{"compound": "4H-SiC", "system": "W-on-Si substitution, 4H polytype, charge +1, spin 1/2, on the quasi-cubic site of Si, about Cs symmetry, nucleus: Si with 4 C at 1.87 to 1.90 Å, 3.09 Å from the atom with the most spin", "method": "hybrid DFT (HSE06)", "remark": "the isotropic part lacks core polarization", "A_iso(²⁹Si) [MHz]": -68.9, "axial component b of the ²⁹Si hyperfine tensor (A∥ = a + 2b) [MHz]": -3.93}
{"compound": "quartz (SiO₂)", "space_group": "#154", "system": "C-on-Si substitution, charge +1, spin 1/2, about C1 symmetry, nucleus: Si with 4 O at 1.61 to 1.62 Å, 4.18 Å from the atom with the most spin", "method": "hybrid DFT (HSE06)", "remark": "the isotropic part lacks core polarization", "A_iso(²⁹Si) [MHz]": 1.11, "axial component b of the ²⁹Si hyperfine tensor (A∥ = a + 2b) [MHz]": -0.17}
{"compound": "diamond cubic Si", "space_group": "#227", "system": "vacancy neighboring interstitial F, charge -1, spin 1, about C3v symmetry, nucleus: Si with 4 Si at 2.36 to 2.37 Å, 3.91 Å from the atom with the most spin, mean of 6 alike", "method": "DD-PBE0 on HSE06 geometries", "remark": "the isotropic part lacks core polarization", "A_iso(²⁹Si) [MHz]": -11.5, "axial component b of the ²⁹Si hyperfine tensor (A∥ = a + 2b) [MHz]": -1.54}
{"compound": "beta-Si₃N₄", "system": "B-on-Si substitution neighboring a N-site vacancy, charge +1, spin 1/2, on the N site with 3 Si at a mean 1.73 Å, about Cs symmetry, nucleus: Si with 3 N at 1.69 to 1.70 Å, with the most spin, mean of 2 alike", "method": "hybrid DFT (HSE06)", "remark": "this charge is never the stable one; the isotropic part lacks core polarization", "A_iso(²⁹Si) [MHz]": -214, "axial component b of the ²⁹Si hyperfine tensor (A∥ = a + 2b) [MHz]": -24.5}